Relaxed structures from a DFT study of Cd on Ga's site at the As core of the 90° Shockley partial in GaAs (F-43m)

They can include metastable forms and reference structures, such as a clean host or a free molecule. Learned potentials proposed many of the starting structures, and made any amorphous part.

The defect in the dipole's cell (As288CdGa287, charge -1), relaxed in r2SCAN:
576
Lattice="19.6274 -19.6999 0.0151 21.968 19.6999 -0.0305 0 0 16.0337" pbc="T T T"
Ga 22.734 -16.015 0.021
As 22.639 -13.572 0.024
Ga 24.91 -12.684 0.004
As 10.963 -10.252 0.028
As 24.911 -10.24 0.014
Ga 20.316 -9.453 0.019
Ga 13.294 -9.418 0.007
Ga 27.203 -9.443 0
As 27.202 -6.993 -0.002
Ga 29.502 -6.203 0.018
Ga 8.598 -6.117 0.017
As 8.505 -3.661 0.016
As 15.834 -3.684 -0.003
As 22.762 -3.695 -0.002
As 29.561 -3.744 0.012
Ga 3.81 -2.865 0.013
Ga 18.187 -2.845 0.011
As 18.532 -0.404 0.008
Ga 1.105 0.418 0.021
As 35.444 2.829 0.003
As 21.141 2.878 -0.002
Ga 23.47 3.712 -0.005
Ga 37.758 3.717 -0.015
Ga 16.641 3.755 -0.001
As 30.596 6.105 0.032
As 16.71 6.19 0.004
As 23.58 6.166 -0.002
Ga 19.003 6.994 -0.003
Ga 25.909 6.979 0.002
Ga 32.933 6.959 0.001
As 12.136 9.409 -0.015
As 19.023 9.441 0.001
As 25.944 9.439 -0.001
Ga 14.429 10.205 0.024
Ga 21.319 10.268 -0.007
Ga 28.269 10.262 0.011
As 21.279 12.722 -0.01
As 28.246 12.726 -0.006
Ga 16.685 13.465 -0.009
Ga 23.582 13.546 -0.013
As 23.472 16 -0.023
Ga 18.847 16.802 -0.02
As 3.447 -0.417 0.077
Ga 7.911 0.395 0.057
Ga 30.582 3.62 0.087
As 14.402 12.645 0.068
Ga 31.869 -3.016 0.216
Ga 13.892 0.616 0.268
As 32.427 -0.626 0.725
Ga 11.647 0.606 1.301
As 34.721 -0.614 1.743
Ga 12.183 -6.051 1.943
As 12.242 -3.569 1.852
As 28.788 -0.476 1.948
Ga 24.325 0.425 1.932
As 10.974 2.927 1.893
Ga 8.71 7.004 1.946
As 16.984 -16.812 2.01
Ga 19.293 -15.98 2.014
As 19.174 -13.53 2.009
As 26.054 -13.514 1.99
Ga 14.476 -12.74 2.014
Ga 21.486 -12.718 2.01
As 14.467 -10.259 2.008
As 21.445 -10.264 2.027
As 28.325 -10.264 1.995
Ga 30.627 -9.512 2.004
Ga 9.808 -9.388 2.034
Ga 16.811 -9.437 2.005
Ga 23.748 -9.441 2.007
As 30.607 -7.083 2.007
As 16.845 -6.966 2.016
As 23.767 -6.986 2.002
As 9.829 -6.897 2.017
Ga 19.186 -6.158 2.002
Ga 26.07 -6.182 2
As 5.025 -3.672 2.025
As 19.306 -3.691 2.016
As 26.164 -3.721 1.997
Ga 35.103 -3.033 2.008
Ga 21.643 -2.861 1.999
Ga 28.465 -2.935 2.012
Ga 14.688 -2.811 1.979
As 21.972 -0.409 1.984
Ga 17.5 0.423 2.037
Ga 39.272 0.437 1.971
As 4.248 2.854 2.005
As 17.715 2.88 2.007
As 24.634 2.874 1.987
Ga 34.155 3.578 2.008
Ga 6.498 3.747 1.961
Ga 20.018 3.704 2.005
Ga 27.005 3.671 1.998
Ga 13.214 3.818 1.967
As 27.084 6.14 2.001
As 34.101 6.077 1.995
As 13.273 6.237 1.999
As 20.126 6.159 2.003
Ga 29.432 6.946 2.042
Ga 15.574 6.988 2.008
Ga 22.433 6.991 2.002
As 15.584 9.423 2.023
As 22.469 9.448 2.001
As 29.454 9.432 2.017
Ga 17.871 10.243 2.006
Ga 24.783 10.274 2.001
As 17.831 12.691 2.006
As 24.759 12.734 1.995
Ga 20.115 13.527 1.996
Ga 27.079 13.569 2.001
As 20.003 15.98 1.984
Ga 22.284 16.819 1.98
As 21.957 19.274 1.985
Ga 32.889 -6.302 2.115
Ga 7.348 -2.796 2.063
As 15.214 -0.399 2.06
Ga 4.653 0.412 2.068
As 31.706 2.773 2.139
As 32.853 -3.871 2.24
As 7.036 -0.345 2.202
Ga 31.031 0.398 2.454
As 11.758 -0.363 3.631
Ga 11.195 -2.752 3.913
As 38.075 -0.426 3.914
Ga 27.643 0.404 3.903
Ga 35.692 0.42 3.88
Ga 9.865 3.795 3.924
As 9.855 6.226 3.941
As 20.443 -16.824 4.017
Ga 22.739 -16.002 4.021
As 22.626 -13.553 4.013
As 15.68 -13.538 4.015
Ga 18.009 -12.714 4.014
Ga 24.916 -12.728 4.007
As 10.98 -10.26 4.026
As 17.974 -10.256 4.013
As 24.875 -10.281 4.007
Ga 27.168 -9.484 3.997
Ga 13.309 -9.388 4.005
Ga 20.299 -9.445 4.012
As 20.326 -6.984 4.01
As 27.158 -7.049 4.005
As 13.327 -6.898 3.983
Ga 29.465 -6.338 4.011
Ga 22.64 -6.162 4.007
Ga 15.689 -6.113 4.02
Ga 8.674 -6.002 4.027
As 29.458 -3.921 4.001
As 36.236 -3.765 4.032
As 22.758 -3.702 4.003
As 15.781 -3.644 4.03
As 8.701 -3.496 4.031
Ga 3.784 -2.883 4.019
Ga 25.071 -2.881 3.998
Ga 18.165 -2.85 4.017
As 3.442 -0.432 4.017
As 25.345 -0.424 3.973
Ga 1.127 0.422 3.994
Ga 14.056 0.395 4.046
Ga 20.872 0.421 4.022
As 28.146 2.829 4.025
As 14.286 2.87 3.956
As 21.153 2.874 4.003
As 35.417 2.862 3.996
As 7.582 2.99 3.988
Ga 16.577 3.693 4.001
Ga 23.483 3.704 3.995
Ga 37.758 3.706 3.978
As 16.68 6.147 4.011
As 23.592 6.166 4
Ga 32.94 6.948 4.008
Ga 12.142 7.014 4.002
Ga 18.978 6.966 4.006
Ga 25.922 6.989 4.001
As 12.143 9.442 4.009
As 19.01 9.418 4.007
As 25.963 9.459 4.001
Ga 14.446 10.196 4.037
Ga 21.306 10.254 4.005
Ga 28.292 10.302 4.01
As 21.269 12.708 4
As 28.305 12.786 3.999
Ga 16.687 13.485 4.019
Ga 23.571 13.533 3.996
As 23.453 15.985 3.987
Ga 18.85 16.823 3.98
As 18.523 -0.403 4.075
Ga 30.567 3.613 4.133
As 30.594 6.099 4.073
As 14.423 12.625 4.078
Ga 31.666 -3.044 4.243
Ga 8.074 0.601 4.289
As 31.151 -0.639 4.771
Ga 10.312 0.594 5.329
As 28.848 -0.624 5.762
As 34.775 -0.477 5.927
Ga 39.25 0.425 5.928
As 10.944 2.918 5.907
As 16.962 -16.821 6.017
Ga 19.278 -15.992 6.021
As 19.165 -13.539 6.024
As 26.053 -13.512 6.022
Ga 14.512 -12.698 6.021
Ga 21.479 -12.728 6.018
As 21.437 -10.272 5.999
As 28.328 -10.266 5.994
As 14.485 -10.232 6.007
Ga 23.739 -9.452 6.009
Ga 30.622 -9.486 6.026
Ga 9.808 -9.392 6.026
Ga 16.826 -9.428 6.024
As 30.605 -7.055 6.038
As 16.858 -6.966 6.012
As 23.753 -6.999 6.015
As 9.828 -6.902 6.028
Ga 19.196 -6.157 6.023
Ga 26.056 -6.211 6.012
Ga 12.179 -6.053 6.008
As 26.124 -3.761 6.012
As 5 -3.701 6.016
As 19.316 -3.696 6.01
As 12.23 -3.566 6.005
Ga 28.421 -3.03 5.986
Ga 21.652 -2.867 6.011
Ga 35.077 -2.941 6.018
Ga 7.309 -2.816 6.014
As 21.987 -0.417 6.017
Ga 24.304 0.437 5.998
As 4.244 2.858 6.006
As 17.694 2.875 6.008
As 24.618 2.884 6.008
Ga 6.505 3.749 6.016
Ga 13.233 3.711 5.97
Ga 20.011 3.692 6.002
Ga 26.972 3.699 6.001
Ga 34.235 3.694 6.038
As 13.259 6.161 5.992
As 20.121 6.152 6.008
As 27.073 6.16 6.013
As 34.154 6.156 6.011
Ga 8.715 6.995 5.96
Ga 15.554 6.961 6.018
Ga 22.431 6.979 6.004
Ga 29.416 6.974 6.048
As 15.577 9.403 6.04
As 22.466 9.437 6.006
As 29.448 9.451 6.02
Ga 17.869 10.223 6.013
Ga 24.78 10.259 6.005
As 17.838 12.669 6.01
As 24.749 12.717 5.999
Ga 20.115 13.532 6.002
Ga 27.066 13.546 5.998
As 20.004 15.99 5.989
Ga 22.287 16.828 5.99
As 21.974 19.286 5.965
Ga 32.897 -6.291 6.092
Ga 14.644 -2.783 6.056
As 6.754 -0.408 6.095
Ga 4.474 0.402 6.051
Ga 17.323 0.431 6.066
As 32.866 -3.857 6.172
As 14.933 -0.33 6.196
As 31.907 2.826 6.152
Ga 32.548 0.443 6.459
As 10.201 -0.391 7.639
Ga 10.819 -2.778 7.914
As 25.505 -0.422 7.938
Ga 27.895 0.417 7.898
Ga 35.928 0.394 7.883
Ga 9.875 3.767 7.926
As 20.433 -16.826 8.028
Ga 22.734 -16.016 8.015
As 22.639 -13.573 8.006
As 15.682 -13.527 8.029
Ga 18.01 -12.702 8.036
Ga 24.91 -12.684 8.011
As 10.963 -10.252 8.031
As 17.976 -10.245 8.035
As 24.913 -10.24 7.999
Ga 20.316 -9.453 8.011
Ga 13.295 -9.417 8.006
Ga 27.203 -9.443 7.993
As 20.322 -6.982 8.033
As 27.202 -6.993 8.017
As 13.356 -6.944 7.989
Ga 22.638 -6.161 8.027
Ga 29.502 -6.204 8.035
Ga 8.598 -6.117 8.034
Ga 15.714 -6.145 8.026
As 36.226 -3.794 8.004
As 8.505 -3.662 8.034
As 15.834 -3.684 8.01
As 22.762 -3.695 8.02
As 29.561 -3.745 8.028
Ga 3.81 -2.865 8.031
Ga 25.079 -2.867 8.012
Ga 18.188 -2.846 8.007
As 18.532 -0.404 8.009
As 38.224 -0.434 7.965
Ga 1.104 0.418 8.038
Ga 20.855 0.429 7.998
As 35.445 2.829 8.021
As 7.633 2.874 8
As 21.141 2.878 8.01
As 28.182 2.857 7.982
As 14.362 3 8.008
Ga 23.47 3.712 8.009
Ga 37.759 3.717 8.006
Ga 16.641 3.755 8.016
As 30.596 6.106 8.046
As 9.843 6.201 7.962
As 16.71 6.19 8.023
As 23.58 6.166 8.014
Ga 12.139 6.977 7.993
Ga 19.003 6.994 8.015
Ga 25.909 6.979 8.018
Ga 32.933 6.959 8.014
As 12.136 9.409 8.005
As 19.023 9.441 8.02
As 25.943 9.439 8.015
Ga 14.429 10.205 8.043
Ga 21.318 10.268 8.011
Ga 28.269 10.262 8.027
As 21.279 12.722 8.007
As 28.246 12.726 8.011
Ga 16.685 13.465 8.007
Ga 23.582 13.546 8.005
As 23.472 16 7.995
Ga 18.847 16.802 7.996
As 3.447 -0.417 8.094
Ga 7.911 0.395 8.075
Ga 30.582 3.621 8.101
As 14.402 12.645 8.085
Ga 31.868 -3.017 8.231
Ga 13.892 0.616 8.286
As 32.426 -0.627 8.74
Ga 11.648 0.606 9.32
As 34.72 -0.619 9.756
As 21.497 -10.304 9.932
As 12.245 -3.571 9.868
Ga 24.326 0.431 9.948
As 10.972 2.928 9.912
As 16.982 -16.815 10.03
Ga 19.288 -15.971 10.033
As 19.175 -13.524 10.036
As 26.045 -13.508 10.006
Ga 14.465 -12.745 10.033
Ga 21.498 -12.719 9.994
As 14.431 -10.264 10.009
As 28.307 -10.26 10.006
Ga 16.768 -9.451 10.039
Ga 23.749 -9.453 9.992
Ga 30.613 -9.512 10.019
Ga 9.812 -9.389 10.046
As 30.603 -7.083 10.025
As 16.851 -6.972 10.038
As 23.763 -6.989 10.029
As 9.83 -6.897 10.033
Ga 26.061 -6.183 10.017
Ga 12.184 -6.054 9.961
Ga 19.187 -6.116 10.039
As 5.025 -3.67 10.043
As 19.298 -3.658 10.016
As 26.165 -3.72 10.016
Ga 35.102 -3.036 10.024
Ga 28.466 -2.935 10.029
Ga 14.692 -2.812 9.996
Ga 21.642 -2.85 10.018
As 28.789 -0.476 9.965
As 21.973 -0.4 9.998
Ga 17.503 0.418 10.047
Ga 39.27 0.435 9.988
As 4.239 2.867 10.017
As 17.717 2.875 10.02
As 24.635 2.878 10.003
Ga 34.149 3.574 10.024
Ga 20.019 3.703 10.02
Ga 27.007 3.673 10.014
Ga 6.492 3.752 9.976
Ga 13.213 3.818 9.986
As 27.085 6.142 10.016
As 34.092 6.072 10.009
As 13.271 6.237 10.018
As 20.127 6.158 10.019
Ga 8.701 7.008 9.961
Ga 15.573 6.986 10.027
Ga 22.434 6.991 10.019
As 15.582 9.421 10.043
As 22.47 9.449 10.018
As 29.457 9.433 10.031
Ga 17.869 10.243 10.025
Ga 24.784 10.274 10.018
As 17.83 12.69 10.024
As 24.76 12.734 10.012
Ga 20.114 13.527 10.013
Ga 27.079 13.571 10.018
As 20.002 15.979 10
Ga 22.283 16.82 9.998
As 21.956 19.274 10.003
Ga 32.886 -6.304 10.132
Ga 7.348 -2.793 10.081
As 15.215 -0.399 10.076
Ga 4.649 0.423 10.083
Ga 29.433 6.946 10.057
As 7.032 -0.341 10.22
As 31.702 2.771 10.154
As 32.851 -3.873 10.255
Ga 31.031 0.397 10.47
As 11.76 -0.363 11.649
Ga 11.198 -2.753 11.929
As 38.071 -0.428 11.931
Ga 27.649 0.413 11.92
Ga 35.683 0.407 11.896
Ga 9.858 3.799 11.94
As 20.44 -16.82 12.034
Ga 22.733 -15.985 12.038
As 15.65 -13.573 12.032
As 22.613 -13.54 12.03
Ga 17.961 -12.721 12.031
Ga 24.903 -12.719 12.024
As 10.972 -10.262 12.043
As 17.846 -10.303 12.03
As 24.856 -10.274 12.024
Ga 27.148 -9.485 12.014
Ga 13.299 -9.391 12.022
Cd 20.278 -9.442 12.029
As 27.154 -7.049 12.022
As 13.328 -6.901 12
As 20.336 -6.861 12.026
Ga 29.46 -6.338 12.028
Ga 15.693 -6.117 12.037
Ga 22.633 -6.116 12.023
Ga 8.676 -6.002 12.044
As 29.458 -3.921 12.017
As 36.234 -3.767 12.048
As 22.779 -3.665 12.019
As 15.784 -3.645 12.047
As 8.702 -3.495 12.047
Ga 3.784 -2.876 12.035
Ga 25.083 -2.857 12.015
Ga 18.166 -2.841 12.034
As 3.442 -0.424 12.034
As 25.354 -0.407 11.99
Ga 1.126 0.428 12.012
Ga 20.874 0.426 12.039
As 28.148 2.835 12.041
As 35.4 2.844 12.012
As 14.288 2.869 11.973
As 21.155 2.878 12.02
As 7.575 2.995 12.006
Ga 16.58 3.687 12.018
Ga 23.485 3.707 12.012
Ga 37.736 3.683 11.995
As 16.681 6.142 12.028
As 9.846 6.231 11.958
As 23.594 6.169 12.017
Ga 32.937 6.946 12.025
Ga 12.135 7.014 12.019
Ga 18.979 6.964 12.022
Ga 25.924 6.991 12.018
As 12.131 9.442 12.026
As 19.01 9.416 12.023
As 25.967 9.46 12.017
Ga 21.306 10.254 12.022
Ga 28.298 10.303 12.027
As 21.27 12.709 12.017
As 28.306 12.786 12.016
Ga 16.685 13.483 12.035
Ga 23.571 13.535 12.013
As 23.454 15.988 12.003
Ga 18.848 16.822 11.997
As 18.525 -0.395 12.091
Ga 14.059 0.394 12.063
Ga 30.567 3.614 12.149
As 30.592 6.099 12.09
Ga 14.437 10.194 12.054
As 14.42 12.623 12.095
Ga 31.666 -3.045 12.259
Ga 8.072 0.607 12.305
As 31.153 -0.641 12.787
Ga 10.311 0.596 13.343
As 28.85 -0.623 13.778
As 34.773 -0.483 13.948
Ga 39.249 0.423 13.945
As 10.943 2.92 13.921
As 16.959 -16.824 14.031
Ga 19.273 -15.983 14.036
As 19.165 -13.532 14.031
As 26.043 -13.506 14.041
Ga 14.501 -12.702 14.035
As 28.31 -10.262 14.017
As 14.449 -10.236 14.04
Ga 30.608 -9.487 14.045
Ga 9.813 -9.393 14.047
Ga 16.783 -9.441 14.025
As 16.865 -6.971 14.024
As 23.748 -7.002 14.021
As 9.829 -6.902 14.045
Ga 26.047 -6.211 14.027
Ga 12.181 -6.056 14.024
Ga 19.197 -6.115 14.019
As 26.126 -3.76 14.026
As 5 -3.7 14.031
As 19.308 -3.662 14.044
As 12.233 -3.567 14.022
Ga 28.422 -3.029 14.003
Ga 21.651 -2.856 14.026
Ga 35.075 -2.945 14.036
Ga 7.309 -2.812 14.03
As 21.988 -0.408 14.037
Ga 24.305 0.443 14.015
As 4.235 2.872 14.029
As 17.696 2.871 14.028
As 24.619 2.888 14.026
Ga 13.232 3.711 13.986
Ga 20.013 3.691 14.021
Ga 26.974 3.702 14.019
Ga 6.498 3.755 14.035
As 13.258 6.161 14.006
As 20.122 6.151 14.026
As 27.074 6.162 14.031
As 34.146 6.15 14.03
Ga 8.706 6.999 13.98
Ga 15.553 6.96 14.033
Ga 22.432 6.979 14.021
As 22.467 9.437 14.023
As 29.451 9.451 14.04
Ga 17.867 10.223 14.028
Ga 24.782 10.26 14.021
As 17.837 12.669 14.027
As 24.75 12.718 14.016
Ga 20.114 13.532 14.019
Ga 27.067 13.548 14.013
As 20.003 15.989 14.006
Ga 22.286 16.829 14.006
As 21.974 19.287 13.981
Ga 21.491 -12.729 14.067
As 21.488 -10.314 14.128
Ga 23.74 -9.463 14.055
As 30.601 -7.056 14.055
Ga 32.894 -6.293 14.109
Ga 14.648 -2.783 14.072
As 6.751 -0.404 14.111
Ga 4.471 0.413 14.071
Ga 17.327 0.426 14.089
Ga 34.228 3.689 14.055
Ga 29.417 6.974 14.066
As 15.575 9.402 14.054
As 32.864 -3.858 14.19
As 14.936 -0.331 14.214
As 31.902 2.823 14.17
Ga 32.547 0.441 14.478
As 10.201 -0.391 15.653
Ga 10.819 -2.778 15.928
Ga 27.895 0.416 15.914
Ga 35.928 0.394 15.9
Ga 9.875 3.767 15.941
As 20.433 -16.826 16.041
As 15.682 -13.528 16.042
Ga 18.009 -12.702 16.037
As 17.976 -10.245 16.032
As 20.322 -6.982 16.029
As 13.356 -6.944 16.009
Ga 22.637 -6.162 16.028
Ga 15.714 -6.145 16.025
As 36.226 -3.794 16.023
Ga 25.079 -2.867 16.024
As 25.505 -0.422 15.955
As 38.224 -0.435 15.983
Ga 20.855 0.429 16.02
As 7.633 2.874 16.014
As 28.181 2.856 16
As 14.361 2.999 16.023
As 9.843 6.201 15.976
Ga 12.139 6.977 16.008
